the reaction Co(CH2CHCH2)(CO)3(g) + 2 SiCl4(g) + 3 H2(g) → CoSi2(s) + 3/2 C2H2(g) + 3 CO(g) + 8 HCl(g) / rev-vdW-DF2 (remark: this method missed its lab check, putting depositions too far uphill) / ΔE_rxn (electronic) 10.48 eV / reaction free energy at 200 °C with each gas at 1 bar 5.38 eV / reaction free energy at 300 °C with each gas at 1 bar 4.41 eV / reaction free energy at 400 °C with each gas at 1 bar 3.45 eV
non-crystalline Al2O3 on the (-201) plane of beta-phase Ga2O3, O atom (bonded to 4 Ga at 1.85 to 2.17 Å; 5.0 Å from the defect's centre; 3.4 Å into the β-Ga2O3 from the interface) at an O vacancy (charge 0; 3.1 Å into the β-Ga2O3 from the interface) in a stack / r²SCAN ΔSCF on HSE06 geometries (remark: atoms' shifts narrowly missed their lab check; one small model of the interface; the glass has partly ordered) / O 1s binding energy shift with respect to the same atom without the defect 0.02 eV
h-BN [P63/mmc], Be on B's site next to C on N's site, at the measured lattice, charge +1, spin 1/2, about Cs symmetry, nucleus: Be with 3 N at 1.67 to 1.88 Å and 1 C at 1.75 Å, part of the defect, 1.67 Å from the atom with the most spin / PBEsol on HSE06 geometries / ⁹Be Fermi contact parameter 2.88 MHz / axial hyperfine constant (A∥ − a_iso)/2 of the ⁹Be nucleus 0.54 MHz / beryllium-9 nuclear quadrupole coupling constant (NQCC) 0.46 MHz / Voronoi atomic spin population ρ 0.006 electrons
H-terminated Si0.5Ge0.5(100)-(2×1) (one H per dimer atom), band of the N-C stretch of CH3 bonded to N (mixed with the C-C stretch of CH3 bonded to C; 3 modes per cell) at the reacting site after the step Si-H* + Hf(NEtMe)4 → Si-Hf(NEtMe)3* + HNEtMe, cell area 1.2 nm² / PBEsol (remark: one random arrangement of the alloy; the product may have lower forms) / mean length of the bonds involved in the stretch 1.449 angstrom
Al3Sc [Pm-3m], randomly distributed Re_Al substitutional defects, defect-to-lattice-site ratio 12.0:100, corresponding to 16% of the aluminum positions / r²SCAN on PBEsol geometries / DOS at E_F 0.41 states/(eV atom)
ReCoB [Pnma] / RPBE (remark: not checked against measurements; the lattice has imaginary phonons at 295 K in one or more functionals) / areal ballistic conductance for transport normal to the (111) plane 0.618 ×10¹⁵ S/m² / average Sharvin conductance per unit area over all plane orientations 0.524 ×10¹⁵ S/m²
amorphous In-Ga-Zn-O (In:Ga:Zn = 2:1:3), Zn atom (bonded to 4 O at 1.92 to 2.09 Å), quenched, defect-free, sample ID 7 / HSE06 on r²SCAN geometries (remark: such values missed their lab check; a learned potential made the glass) / nuclear quadrupole coupling constant C_Q of ⁶⁷Zn 38.3 MHz
(CH3)3CNH2* → CH3C(CH2)(CH3)NH2* + H* on Mo(110) precovered with 5.3 I/nm², surface cell area 1.12 nm² / optB88-vdW//rev-vdW-DF2 (remark: the same calculation in rev-vdW-DF2 missed its lab check on clean surfaces' barriers) / reaction barrier measured from the adsorbed reactant 1.06 eV / change in apparent activation energy relative to the clean surface, both measured from the gas phase 0.95 eV
F at an S vacancy near the interface of hexagonal BN with monolayer MoS2, located in the single layer of MoS2, 1.5 Å off interface #1 / TASK (remark: one site in one model; includes a wider rearrangement of the stack; the same calculation in HSE06 missed its lab check) / (+1/0) charge transition level above the VBM of monolayer MoS2 1.09 eV
wurtzite AlN, Tc at the Al position (Tc(Al)), charge +2, spin 1, about C3v symmetry, nucleus: Al with 4 N at 1.87 to 1.96 Å, 3.19 Å from the atom with the most spin, mean of 3 alike / HSE06 / ²⁷Al C_Q 6.98 MHz / EFG asymmetry parameter η 0.17 / Voronoi atomic spin population ρ 0.010 electrons / site-projected net spin of s character (PAW sphere) 0.001 electrons / p-orbital spin population in the atom's PAW sphere 0.005 electrons / d-projected spin magnetization within the atom's PAW sphere 0.002 electrons
the reaction 2 AlH3(N(CH3)3)(g) + 2 WOCl4(g) → W(s) + WO2Cl2(g) + 2 AlCl3(g) + 2 N(CH3)3(g) + 3 H2(g) / ωB97M(2) with measured sublimation enthalpies (remark: the same calculation in ωB97M-V missed its lab check) / Δ_rH(298 K) -4.70 eV
layered hexagonal AlN, held flat, with Hf substituted on 6.25% of cation sites and 2.08% of cation sites left vacant for charge compensation, in-plane lattice fixed to that of wurtzite (0001) at +2% biaxial strain, one Al44Hf3N48 special quasirandom structure / HSE06 on r²SCAN+rVV10 geometries (remark: not checked against measurements) / valence-band edge referenced to that of the wurtzite film, with anion-site alignment 0.14 eV / anion-aligned CBM shift from the wurtzite film 0.31 eV
hexagonal La2O3(0001) hydroxylated to 10.0 OH/nm², reaction O-H* + AlMe3 → O-AlMe2* + CH4 (first ligand exchange), 1.20 nm² surface cell / rev-vdW-DF2//r²SCAN+rVV10 (remark: r2SCAN+rVV10 missed its lab check on barriers; other bonds change too) / reverse activation barrier measured from the adsorbed final state 1.91 eV
the reaction SiH2Cl2* → SiH2Cl* + Cl* on Si-terminated tetragonal WSi2(112) precovered with 6.4 Br per nm², 1.24 nm² cell / optB88-vdW//rev-vdW-DF2 (remark: the same calculation in rev-vdW-DF2 missed its lab check on clean surfaces' barriers; the surface itself rearranges; an adsorbed state may be short-lived; the layer has a lower arrangement that the search missed) / reaction barrier measured from the adsorbed reactant 2.02 eV
a-In-Zn-O (cation ratio In:Zn = 1:1), O atom (neighbours In at 2.03 Å (which has 5 O), In at 2.12 Å (5 O), In at 2.20 Å (6 O); 2.98 Å from the defect) at interstitial H (charge -1; as H on metal; nearest metals In at 1.8 Å, Zn at 2.6 Å, In at 3.1 Å, Zn at 3.1 Å and Zn at 3.1 Å) / r²SCAN (remark: such values missed their lab check; a learned potential made the glass; usually not the lowest form at this charge) / ¹⁷O quadrupole coupling constant (C_Q) 5.64 MHz / EFG asymmetry parameter η 0.56
second transition state in the aqueous oxidation of the Si-Si bond of Si(OH)3-Si(SiH3)2GeH3 (a cluster model of SiGe) by HO2⁻, 3 further explicit waters, etchant at 1 mol/L, multistep oxidation; at this point: Si-O forms, Si-Si breaks, O-O breaks and 2 H transfers / B3LYP-D4/C-PCM / d(Si–Si) for the bond to the leaving group 2.476 angstrom / imaginary frequency (absolute value) 454 cm⁻¹
TaC [Fm-3m], isolated 0.47 nm thick (110) slab, number of atomic layers: 3, T: 300 K, transport axis: [001] / RPBE on rescaled r²SCAN geometries (remark: not checked against measurements) / ballistic-limit G/W (chemical potential shift Δμ = -0.2 eV) 4.13 G₀/nm / ballistic-limit G/W (chemical potential shift Δμ = -0.1 eV) 3.74 G₀/nm / ballistic-limit G/W (chemical potential shift Δμ = +0.1 eV) 3.54 G₀/nm / ballistic-limit G/W (chemical potential shift Δμ = +0.2 eV) 3.53 G₀/nm
oxygen at an interstitial site near the junction of orthorhombic-phase Hf0.5Zr0.5O2(100) and amorphous Al2O3, site in a-Al2O3 at 4.4 Å from interface no. 1, coordinated by 3 Al in the 0 state and by 3 Al in the -2 state / HSE06 (remark: one site in one model; a metastable level; not converged with the cell's size; a charge may be bound only by the small cell; its depth differs with its charge; this method missed its lab check) / E_t − E_V (-1/-2, o-Hf0.5Zr0.5O2) 2.13 eV / ε(-1/-2) below the CBM of orthorhombic Hf0.5Zr0.5O2 3.44 eV / -1/-2 trap level above the valence band edge of amorphous Al2O3 1.70 eV / E_C − E_t (-1/-2, a-Al2O3) 3.74 eV
a shorted capacitor of polar (Pca21) ZrO2 (001) between Ti-ended TiC(111) electrodes, 8 cation planes thick, rock-salt TiC strained to fit the film, abrupt single-domain model, polarization counted from cubic fluorite, at the interface that the polarization points away from / r²SCAN+rVV10 (remark: not checked against measurements; the film became distorted at an interface) / O(film)–Ti(electrode) contacts per unit interface area 22.5 per nm² / shortest contact distance between film O and electrode Ti atoms 2.09 angstrom / mean contact distance d(O_film–Ti_electrode) 2.13 angstrom / Zr(film)–Ti(electrode) contacts per unit interface area 22.5 per nm² / shortest contact distance between film Zr and electrode Ti atoms 3.24 angstrom / mean contact distance d(Zr_film–Ti_electrode) 3.47 angstrom
the aqueous cleavage of the Ge-Si bond of GeH(SiH3)2-SiH3 (a cluster model of SiGe) by acid hydrolysis with H3O⁺, 3 further explicit waters, etchant at 1 mol/L, an alternative to the lowest path found, dissociative path / ωB97M-V/SMD//B3LYP-D4 (remark: this method missed its lab check; rough, as a constrained structure stands in for a saddle; ωB97M-V's barriers for Ge and SiGe are far above those from measured etch rates) / free energy of activation ΔG_act (25 °C, max. rise from reactants or any prior minimum) 209.6 kJ mol⁻¹
β-Si3N4(0001) with a mixed termination of 6.0 NH and 6.0 Cl per nm², etch step (*N)2SiCl2 + HCl(g) → (*N)SiCl3 + *NH (HCl breaking the Si-N back bond; once the site has reacted with 1 HCl; the site also has a dative bond to *NH2), 1.50 nm² surface cell / HSE06-D3(BJ)//r²SCAN+rVV10 (remark: one edge is a state of the slab's back) / calculated E_g of the thin slab before reaction, surface states included 4.86 eV / vacuum-aligned HOMO level of the starting slab -7.23 eV / vacuum-aligned LUMO level of the starting slab -2.37 eV
RhCl(CO)2* dissociation into RhCl(CO)* and CO* on O-precovered Rh(211) (7.5 O/nm²), surface cell area 1.07 nm² / harmonic transition-state theory on optB88-vdW//rev-vdW-DF2 (remark: the same calculation in rev-vdW-DF2 missed its lab check on clean surfaces' barriers; the barrier may be too high, as the path starts above the reactants' lowest state; the layer rearranges into a higher form than its reference, and a lower one may exist; may be too fast, as any rise to the separated fragments isn't counted) / log10 of the reactive sticking probability at 300 °C, assuming no blocking by the layer 0.0
aluminum (100) surface, bare before adsorption, with 9.4 × 10¹⁴ Br atoms/cm² adsorbed, 1.27 nm² surface cell / r²SCAN+rVV10 (remark: a rebuilt layer, which a real surface needn't reach; from a provisional projection) / mean ICOHP per Br–Al bond, added Br with 1 Al neighbours -6.65 eV / mean bromine–aluminum bond order (ICOBI) for added bromine bound to 1 Al 0.95
vitreous GeSe2, one HCl molecule, most favorable site in one cell, center to nearest glass atom 3.39 Å before insertion, shortest contact after insertion 2.34 Å for H–Se / PBE0-D3(BJ) on r²SCAN+rVV10 geometries (remark: not checked against measurements; a learned potential made the glass) / binding energy of the dissolved species in the host (free gas as zero, negative if bound) -0.52 eV